| compound | space group | system | theory | remark | result |
|---|---|---|---|---|---|
| amorphous Ga2O3 | - | O atom (of a hydroxyl; neighbours Ga at 1.92 Å (which has 4 O), Ga at 2.06 Å (5 O); H at 0.981 Å; 0.98 Å from the defect) at interstitial H (charge -1; as a hydroxyl; nearest metals Ga at 2.4 Å, Ga at 2.5 Å, Ga at 2.5 Å, Ga at 2.6 Å and Ga at 2.9 Å) | LAK ΔSCF on r2SCAN geometries | a learned potential made the glass; metals trap two of the electrons, and in HSE06 such forms are almost never as stable as charge +1; without the cell's charged background, about 0.2 eV higher per unit of positive charge | O 1s XPS binding energy shift vs. the mean over O atoms in the defect-free film 1.35 eV |
| clean α-Al2O3(0001) | - | surface O atom (bonded to 5 Al; 2.2 Å below the adsorbate-free surface's top heavy atom; one of 2 alike) beside reacted ZrCp(NMe2)3 (split into C6H18N3Zr (on Al and O) and C5H5 (on Al)), coverage 0.73 per nm² | HSE06 ΔSCF on r2SCAN+rVV10 geometries | its lab check passed, but had no case like this; other products may be lower | O 1s core-level binding energy (CLBE, from the surface's pre-adsorption vacuum level, aligned to one measured peak) 535.52 eV; XPS chemical shift of O 1s from the substrate component 0.28 eV |
| wurtzite-structure GaN with 41.7% of its cation sites occupied by Sc | - | (0001) film at -3% biaxial strain, one quasi-random Ga28Sc20N48 cell | LDA | the same calculation in r2SCAN+rVV10 missed its lab check | electronic dielectric constant in the basal plane 6.21; extraordinary component of the high-frequency dielectric tensor, E ∥ c 6.41 |
| InGaZnO4 | P2/m | vacancy of In, Ga and Zn ordered in rows, charge 0, spin 1/2, on the In site with 6 O at a mean 2.19 Å, about C1 symmetry, nucleus: In with 6 O at 2.08 to 2.39 Å, 3.13 Å from the atom with the most spin | DD-PBE0 on HSE06 geometries | the state is in doubt; the isotropic part lacks core polarization | indium-115 isotropic HFC constant -20.6 MHz; anisotropic ¹¹⁵In hyperfine interaction constant b (A∥ = a + 2b) -0.28 MHz |
| Pca2_1 ZrO2 (010) slab in vacuum (6 cation layers) | - | polar axis c, with 1 × (O replaced by 2 Cl) on each face per 27 Å² cell | PBEsol on r2SCAN+rVV10 geometries | not checked against measurements | surface energy (mean of both faces, relative to the crystal and free HCl and H2O at 0 K) 0.86 J m⁻²; total energy referenced to the monoclinic (P21/c) bulk crystal and isolated HCl and H2O at T = 0 K 292.8 meV per cation; energy of the parent bulk crystal relative to the bulk monoclinic (P21/c) phase 52.3 meV per cation; reaction energy relative to the bare film per O replaced by 2 Cl, consuming HCl and releasing H2O (negative if favorable) -1.417 eV; magnitude of the vacuum-level step across the film 0.00 eV |
| the reaction CH3O* → CH3* + O* on Si-terminated CoSi2(111) | - | - | harmonic transition-state theory on optB88-vdW//rev-vdW-DF2 | the same calculation in rev-vdW-DF2 missed its lab check on barriers | log10(k1/s⁻¹), forward step, T = 200 °C -6.2; log10(k1/s⁻¹), forward step, T = 300 °C -2.9; log10(k1/s⁻¹), forward step, T = 400 °C -0.6; log10 of the reverse rate constant in s⁻¹ at 300 °C, per site at unit coverages -5.7 |
| cubic diamond (carbon) | - | substitutional Pd, charge +1, 1 unpaired electron, no free-carrier scattering, 1e20 defects/cm³, 300 K, relaxation-time approximation | PBEsol (partly with r2SCAN force constants) + T-matrix and Boltzmann transport | the same calculation in r2SCAN missed its lab check on dopants that give free carriers; leaves out scattering by the defect's spin or reorientation; rough, as its spin state depends on the k-points | phonon frequency at 50% cumulative lattice thermal conductivity 15 THz; cutoff phonon mean free path for 50% accumulation of κ_lat 86 nm |
| amorphous multicomponent oxide with In, Ga and Zn cations in a mole ratio of 10:1:1 | - | O atom (bonded to 3 In; to 4 In without the defect; 2.59 Å from the defect) at interstitial H (charge -1; as a hydroxyl; nearest metals Zn at 2.5 Å, In at 2.6 Å, In at 2.7 Å, In at 3.4 Å and In at 3.6 Å) | LAK on r2SCAN geometries | such values missed their lab check; a learned potential made the glass; it may ionize in a larger cell; metals trap two of the electrons, and in HSE06 such forms are almost never as stable as charge +1; includes a lasting rearrangement of the glass | oxygen-17 quadrupolar coupling C_Q 3.58 MHz |
| a-SiBCN containing 8 at.% H (Si28B24N54C8H10 cell) | - | one HF molecule | transition-state theory on r2SCAN on r2SCAN+rVV10 geometries | not checked against measurements; the glass is a bond-switching model; for the intact gas, which may also react with the glass; may be too low, as a cell with no path isn't counted; uncertain by an order of magnitude or more; a real film may be far more permeable; in some cells the gas reacts beyond the saddle | common logarithm of the infinite-dilution permeability in mol m⁻¹ s⁻¹ Pa⁻¹ at T = 200 °C (median of 3 supercells) -15.6; common logarithm of the infinite-dilution permeability in mol m⁻¹ s⁻¹ Pa⁻¹ at T = 400 °C (median of 3 supercells) -15.3 |
| a Si dangling bond (backed by two C and one N) near the interface of nitrided SiO2 on 4H-SiC(11-20) | - | 0.6 Å into the 4H-SiC from interface 2, total charge 0, reaction: Si• + HF → Si-F + H | HISS | one path at one site in one model; not checked against measurements | EIS − E(DB⁰) − E(HF, gas) 0.42 eV; ΔETS vs. DB⁰ + HF(g) 1.30 eV; energy change from the isolated neutral dangling bond and gaseous HF to the final state -0.56 eV; reaction energy referenced to isolated reactants, with the products fully separated -0.67 eV |
| CaTiO3 in its perovskite form | - | (111) film at 0% biaxial strain, space group Pmn21, pseudocubic axes a ≤ b ≤ c | PBEsol | not checked against measurements; functionals disagree on whether it's polar | polar displacement parallel to a averaged over titanium sites 0.000 Å; average polar displacement of Ti along b 0.037 Å; site-averaged Ti polar displacement δc 0.037 Å |
| aqueous oxidation of the Si-Si bond of SiH(OH)-Si on an edge of a ten-atom cage cut from silicon and capped with H, as on a (100) face (a cluster model of silicon) by peracetic acid | - | 3 further explicit waters, etchant at 1 mol/L, multistep oxidation | ωB97M-V/SMD//B3LYP-D4 | this method missed its lab check; a lower path may exist | gas-phase electronic energy term in the Gibbs free energy barrier ΔG‡ at 25 °C 22.0 kJ mol⁻¹; implicit-solvent correction to the activation free energy at 25 °C -2.4 kJ mol⁻¹; zero-point energy contribution to the Gibbs free energy of activation at 25 °C 3.4 kJ mol⁻¹; thermal enthalpy contribution to the Gibbs free energy of activation at 25 °C 2.3 kJ mol⁻¹; -TΔS term in the Gibbs free energy barrier at 25 °C 53.2 kJ mol⁻¹ |
| loss of NH2 from Rh(NH2)2 to give Rh(NH2) in the gas phase | - | - | ωB97M-V//ωB97X-D3(BJ) | not checked against measurements | D_0 2.76 eV |
| substitutional Zn at the Si site 4.2 Å below the Si-terminated (011) surface of MnP-type RhSi | - | axes b < a < c | r2SCAN+rVV10 on rescaled rev-vdW-DF2 geometries | the same calculation in rev-vdW-DF2 missed its lab check on pure metals | ΔE_sub (Zn from Zn(s), Si to Si(s)) 1.55 eV |
| bare rutile TiO2(110) | - | reaction Ti(HCOO)3* + HCOOH(g) → Ti(HCOO)4* + H* (on O) at a top Ti atom (originally bonded to 5 O), 1.15 nm² cell | r2SCAN+rVV10 | not checked against measurements; a state may be metastable; sensitive to the slab's thickness | ΔE_rxn for the ligand-uptake step -0.85 eV |
| gas-phase dissociative ionization e⁻ + Zr(NH2)2(NMe2) → Zr(NH2)2⁺ + NMe2 + 2 e⁻ | - | - | ωB97M-V//ωB97X-D3(BJ) | not checked against measurements | thermochemical threshold Eth(0 K) 9.93 eV |
| 4H-SiC | P63mc | interstitial F next to interstitial O, 4H polytype, charge -1, Cs symmetry, atom: the defect's O, with 1 C and 2 Si as neighbours | r2SCAN | - | Einstein frequency along the stiffest axis (all other atoms fixed) 956 cm⁻¹; single-atom vibrational frequency along the axis of intermediate stiffness with all other atoms frozen 662 cm⁻¹; single-atom vibrational frequency in the softest direction with all other atoms frozen 265 cm⁻¹ |
| F-doped 180° (010) domain wall (F on the O site) in the polar orthorhombic Pca2_1 phase of HfO2 | - | with the tetragonal pattern reversed and the polar layers in register, which is locally Pbca, charge +1, defect at (0.25, 0.75, 0.25) of the non-polar parent's cell, 3-fold O site, one defect per 53 Å² of wall, wall moving with oxygen crossing the cation plane | HSE06 on r2SCAN+rVV10 geometries | not checked against measurements | clean-wall barrier for an equal wall area 0.930 eV |
| sublimation Ga2(C5H8N3)2(Me)4(s) → Ga2(C5H8N3)2(Me)4(g) (C5H8N3 has SMILES C1CN2CC[N-]C2=N1) | - | molecular crystal, space group P-1, 2 formula units per primitive cell, hypothetical packing copied from the Al analogue, an ordered model of a disordered crystal | r2SCAN-D4//rev-vdW-DF2 | the same calculation in rev-vdW-DF2 missed its lab check on differences between like compounds | static sublimation energy without vibrational contributions 138.2 kJ mol⁻¹; heat of sublimation at 298 K (approximated as static energy − 2RT) 133.2 kJ mol⁻¹; D4 contribution to ΔE_sub (static) 90.6 kJ mol⁻¹ |
| N-doped 3C-SiC (F-43m) with 3.7% of the C sites substituted (1.8×10²¹ cm⁻³) | - | periodic array of neutral dopants, at the undoped r2SCAN lattice, no spin-orbit coupling | HSE06 on r2SCAN geometries | not checked against measurements | εF − εc for the undoped host with a jellium background at matched electron concentration 0.745 eV |
| the gas-phase reaction SiPh(OMe)3 → SiHPh(OMe)2 + HCHO | - | - | CCSD(T)//PBE0-D3(BJ) | not checked against measurements | reaction enthalpy at 298 K 204.8 kJ mol⁻¹ |
| zinc-blende ZnSe | F-43m | Ni substitutional on Zn, net spin 2 μB at charge 0 and 1 μB at charge -1 | DD-r2SCAN | - | generalized coordinate change ΔQ, charge states 0/-1 2.28 amu^½ Å; largest shift in atomic position between the relaxed 0 and -1 charge states 0.10 Å |
| the aqueous cleavage of the Ge-H bond of GeH2(SiH3)-H (a cluster model of SiGe) by OH⁻ | - | 3 further explicit waters, etchant at 1 mol/L, an alternative to the lowest path found, direct path with no adduct | ωB97M-V/C-PCM//B3LYP-D4 | this method missed its lab check; ωB97M-V's barriers for Ge and SiGe are far above those from measured etch rates | overall free-energy barrier ΔG‡ (25 °C, largest climb from the reactants or any earlier minimum) 131.8 kJ mol⁻¹ |
| gaseous Nb(OH)2 | - | name: dihydroxoniobium | r2SCAN-D4//ωB97X-D3(BJ) | not checked against measurements | vertical ionization energy 7.39 eV; first adiabatic ionization energy 7.34 eV; electron affinity (vertical) 0.16 eV; adiabatic electron affinity (AEA) 0.20 eV; VDE (anion) 0.18 eV |
| the gas-phase abstraction Ir(EtCp)(chd) + H → Ir(cyclo[C(CH2CH2)CHCHCHCH])(chd) + H2 | - | chd: 1,3-cyclohexadiene | ωB97X-D3(BJ) | - | activation entropy at 298 K and 1 bar relative to the separated reactants on the doublet surface -95.6 J/(mol K); zero-point energy correction to the activation enthalpy from separated reactants (doublet pathway) -6.7 kJ mol⁻¹ |
| clean (111) facet of Cu | - | reaction Ru(tmm)(CO)3 → Ru(tmm)(CO)2* + CO* (Ru(tmm)(CO)3 = tricarbonyl(trimethylenemethane)ruthenium) at a full inhibitor layer of benzenethiol (bound by PhSH → C6H5S* + ½ H2; 5.4 per nm²), less one molecule per cell,, 1.48 nm² cell | r2SCAN+rVV10 | the inhibitors move aside, over an unknown barrier | QTAIM charge of the reacting Cu atom at the transition state 0.13 e; QTAIM charge of the reacting Ru atom at the transition state 0.73 e; QTAIM charge of the reacting C atom at the transition state 0.69 e |
| gaseous Ni(iPr-fmd)2 | - | iPr-fmd: N,N'-diisopropylformamidinato | PBE0-D3(BJ) | a ground state's spin is unsure | μ 0.01 D; highest occupied molecular orbital eigenvalue, ε_HOMO -5.26 eV; calculated E_LUMO − E_HOMO 4.84 eV; ZPE correction to the electronic energy 1139.1 kJ mol⁻¹; S° at T = 298 K 674 J/(mol K); harmonic wavenumber of the strongest infrared band 1642 cm⁻¹ |
| AlHf | Cmcm | 0.2 at.% excess Hf | RPBE + transition-state theory with r2SCAN vibrations | the same calculation in r2SCAN missed its lab check on diffusion in compounds; a lower path may exist | activation energy for net-transport (not tracer) diffusion of Hf along the b axis at 300 °C 3.36 eV; base-10 logarithm of the net-transport diffusion coefficient of hafnium along [010], as distinct from its tracer value, in cm²/s at 100 °C -49.2; base-10 logarithm of the net-transport diffusion coefficient of hafnium along [010], as distinct from its tracer value, in cm²/s at 300 °C -33.3; base-10 logarithm of the net-transport diffusion coefficient of hafnium along [010], as distinct from its tracer value, in cm²/s at 400 °C -28.9 |
| clean (110) facet of Mo | - | reaction MoOF4 → MoF4* + O* at a full inhibitor layer of acetylacetone (enol) (bound by Hacac → C5H7O2* + ½ H2; 3.3 per nm²), 1.54 nm² cell, gas at 10 Pa | transition-state theory on optB88-vdW//r2SCAN+rVV10 | not checked against measurements; each molecule is taken to wait as the bound ion; from a constrained structure, not a true saddle; the adsorbed precursor is ionized, so this holds only at about one per cell; the product can fall back, so it assumes a further step that takes 1 s; with estimated vibrations | log10(net TOF / s⁻¹) at 250 °C, without competing reactions -15.6; log10(net TOF / s⁻¹) at 400 °C, without competing reactions -15.1; log10(net TOF / s⁻¹) at 550 °C, without competing reactions -14.7 |
| amorphous MoO3 with 4.1 OH per nm² (a model of molybdenum's native oxide) | - | reaction O-H* + Ru(dmpd)2 → O-Ru(dmpd)* + Hdmpd (Ru(dmpd)2 = bis(2,4-dimethylpentadienyl)ruthenium), 1.46 nm² cell, gas at 10 Pa | transition-state theory on r2SCAN+rVV10 | this method missed its lab check on sticking probabilities; a structure isn't fully relaxed; an upper limit; from a constrained structure, not a true saddle; includes a surface proton's move; its electronic state is in doubt; one patch of a glass that a learned potential made; with estimated vibrations | Arrhenius activation energy referenced to the adsorbed state at 250 °C 1.59 eV; log10 of the attempt frequency for reaction from the adsorbed state in s⁻¹ at 250 °C 12.6; log10 k_fwd (k_fwd in s⁻¹, adsorbed reactant) at 250 °C -2.7 |
| niobium trialuminide | I4/mmm | antisite mixing between the sublattices, D022 structure, long-range order parameter 0.50, where 1 is ordered and 0 random | r2SCAN on PBEsol geometries | a cell changed shape, which a film might not allow | approximate relative contribution of aluminum to the PDOS at EF 20 %; approximate relative contribution of niobium to the PDOS at EF 80 % |
| hexagonal La2O3 | P-3m1 | interstitial H next to interstitial O, charge 0, spin 1/2, about Cs symmetry, nucleus: La with 8 O at 2.34 to 3.02 Å, 2.39 Å from the atom with the most spin | r2SCAN on HSE06 geometries | this charge is never the stable one | Voronoi spin population of the atom -0.009 electrons |